Simulation summary

reaction Ru(CH3)Cp(CO)2* → Ru(CH2)Cp(CO)2* + H* on Ru(0001) precovered with 10.1 O per nm², simulation cell of 1.59 nm² in the surface plane / RPBE//rev-vdW-DF2 (remark: any barrier to entering the layer is left out) / transition-state energy relative to the gas-phase reactant 1.90 eV
a-Al<sub>2</sub>O<sub>3</sub> (7.2 OH/nm²), C atom (in C16H41N4Ta; bonded to 2 H, N and C; one of 6 alike) of reacted Ta(NtBu)(NEt2)3 (turned into C16H41N4Ta (with H2 from the slab, on O)), surface concentration Γ = 0.45 nm⁻² / r²SCAN on r²SCAN+rVV10 geometries (remark: one small patch, and a learned potential made the glass; the surface is metastable, as it has a lower form; other products may be lower) / Q<sub>Bader</sub> of C (ground state) 0.32 e / Bader atomic charge q(C) in the core-hole final state, hole charge counted -0.76 e / change in adsorbate Bader electron population from the ground state to the core-hole state (overestimates electron transfer) 0.08 / highest minus lowest initial-state C 1s core-level shift (CLS) among like atoms 0.54 eV
sphalerite zinc telluride, C<sub>Zn</sub> center, defect conc. 1E20/cm³, charge 0 / HSE06 (partly with r²SCAN force constants) + T-matrix and Boltzmann transport (remark: the same calculation in r2SCAN missed its lab check; from a small supercell, whose images affect the defect strongly) / average phonon-defect scattering rate at 0.5 THz due to force-constant changes only 0.41 ns⁻¹ / average phonon-defect scattering rate at 1 THz due to force-constant changes only 16 ns⁻¹ / average phonon-defect scattering rate at 1.5 THz due to force-constant changes only 47 ns⁻¹ / average phonon-defect scattering rate at 2 THz due to force-constant changes only 36 ns⁻¹
the gas-phase dissociative electron attachment e⁻ + AlMe2(iPr-amd) → AlMe(iPr-amd)⁻ + CH3, iPr-amd: N,N'-diisopropylacetamidinato / r²SCAN-D4//ωB97X-D3(BJ) (remark: not checked against measurements) / reaction threshold energy from thermochemistry at 0 K 3.08 eV
ordered Mg<sub>0.25</sub>Zn<sub>0.75</sub>Se [P-43m], Si<sub>Mg</sub> center, ordered alloy, at the chemical-potential limit that minimizes the defect formation energy, μ_Si = 0 eV and μ_Mg = -2.1 eV referenced to the elements / r²SCAN with HSE06 band edges (remark: not checked against measurements) / E<sub>f</sub>(q = +2, E<sub>F</sub> = E<sub>VBM</sub>) -1.66 eV / E<sub>f</sub>(q = 0, E<sub>F</sub> = E<sub>VBM</sub>) 2.19 eV / E<sub>f</sub>(q = -1, E<sub>F</sub> = E<sub>VBM</sub>) 5.20 eV / E<sub>f</sub>(q = -2, E<sub>F</sub> = E<sub>VBM</sub>) 8.20 eV
Si/Ti-terminated Ti<sub>5</sub>Si<sub>3</sub>(0001) bearing a Cp adlayer, simulation cell of 1.44 nm² in the surface plane / RPBE//rev-vdW-DF2 (remark: not checked against measurements; the program warned about an electronic state) / E<sub>f</sub> per adsorbate at 0.7 nm⁻² (average, referenced to CH<sub>4</sub>(g) and H<sub>2</sub>(g)) 5.49 eV / E<sub>f</sub> per adsorbate at 1.4 nm⁻² (average, referenced to CH<sub>4</sub>(g) and H<sub>2</sub>(g)) 5.54 eV
amorphous multicomponent oxide with In, Ga and Zn cations in a mole ratio of 1:2:1, O atom (bonded to 2 In and 1 Zn; to 3 In and 1 Zn without the defect; 3.76 Å from the defect) at interstitial H (charge -1; as a hydroxyl; nearest metals In at 2.6 Å, In at 2.6 Å, Ga at 2.7 Å, Ga at 2.8 Å and Ga at 3.0 Å) / HSE06 on r²SCAN geometries (remark: such values missed their lab check; a learned potential made the glass; metals trap two of the electrons, and in HSE06 such forms are almost never as stable as charge +1; includes a lasting rearrangement of the glass) / ¹⁷O C_Q 5.72 MHz
amorphous oxide of In and Zn in the atomic ratio 1:2, O atom (bonded to 2 In and 1 Zn at 1.98 to 2.08 Å), pristine structure from quench run 6 / r2SCAN meta-GGA (remark: such values missed their lab check; a learned potential made the glass) / ¹⁷O C_Q -4.06 MHz / asymmetry parameter η of the electric field gradient tensor 0.47
bare InP(110) surface, surface In atom (bonded to 3 P, and to Cl of the adsorbate; 0.3 Å below the adsorbate-free surface's top heavy atom) beside the adsorbed product of the step TiCl4 → TiCl3* + Cl*, surface concentration Γ = 0.68 nm⁻² / r²SCAN+rVV10 (remark: the product may have lower forms) / minimum In–P bond length 2.51 Å / largest bond length d(In–P) 2.70 Å / r(In_surf–Cl_ads) 2.38 Å
amorphous In-Ga-Zn oxide (In:Ga:Zn = 3:1:1), O atom (bonded to 3 In and 1 Ga; 2.77 Å from the defect) at an O vacancy holding one H (charge +1; as H on metal; the missing O was bonded to 4 In; nearest metals In at 2.1 Å, In at 2.2 Å, In at 2.6 Å, In at 2.6 Å and In at 3.7 Å) / HSE06 on r²SCAN geometries (remark: such values missed their lab check; a learned potential made the glass) / ¹⁷O C_Q -1.52 MHz
(101) surface of α-cristobalite SiO<sub>2</sub> with 4.9 Q³ silanols/nm², band of the bend of CH bonded to two C and Ru (mixed with the Si-O stretch of OH bonded to Ru and Si; the 5th highest in wavenumber of 5 such; 7 modes per cell) at the reacting site before the step O-Ru(C5H5)* + HCOOH → O-Ru(O2CH)* + CpH (earlier: RuCp2 binds at O-H and loses Cp as CpH), lateral cell size 1.6 nm² / DFT (PBEsol) (remark: not checked against measurements; rough, from few k-points) / IR band intensity per simulation cell (sum over both field directions parallel to the surface) 290 km/mol
polar orthorhombic HfO<sub>2</sub> (No. 29) with Y on 6.25% of cation sites, filling adjacent cation planes perpendicular to the b axis one after another, and compensating vacancies on 1.56% of O sites, unstrained Hf<sub>30</sub>Y<sub>2</sub>O<sub>63</sub> supercell / HSE06 hybrid DFT (remark: not checked against measurements) / direction-averaged optical permittivity 4.36